Simulation summary

crystal, space group, system, functional, formation energy E_f [eV]
CaCoC2, Amm2, "neutral C vacancy, C-rich", r2SCAN, 1.42
orthorhombic Cd₂RhY, "Cmcm, orthorhombic", "neutral Y vacancy (V_{Y}), yttrium-rich environment", r2SCAN, 3.29
orthorhombic HfCa₂O₄, "Pbam, orthorhombic", "neutral O vacancy (V_{O}), oxygen-rich environment", r2SCAN, 7.03
rhombohedral BiKS₂, "R3̄m, rhombohedral", "neutral Bi vacancy (V_{Bi}), bismuth-rich environment", r2SCAN, 3.87
tetragonal In₂Ba₄Te₂S₅, "P4/mbm, tetragonal", "neutral S vacancy (V_{S}), sulfur-rich environment", r2SCAN, 2.53
KNa2BaFeTi3Si4O18, P1, "neutral Ti vacancy, Ti-rich", r2SCAN+U, 12.00
rhombohedral Pt₈Ba₃K, "R3m, rhombohedral", "neutral Ba vacancy (V_{Ba}), barium-rich environment", r2SCAN, 2.45
CsMo3Se3, P63/m, "neutral Se vacancy, Se-rich", r2SCAN, 3.34
baddeleyite-type TaON, -, "neutral Ta vacancy (V_{Ta}), tantalum-rich environment", r2SCAN, 11.15
orthorhombic ordered W₀.₅Mo₀.₅C, "Pmm2, orthorhombic", "neutral C vacancy (V_{C}), carbon-rich environment", r2SCAN, 2.22
double perovskite NbLuBa₂O₆, -, "neutral O vacancy (V_{O}), oxygen-rich environment", r2SCAN, 6.80
trigonal Ga₂TaTi₃N₂, "P3m1, trigonal", "neutral Ga vacancy (V_{Ga}), gallium-rich environment", r2SCAN, 2.34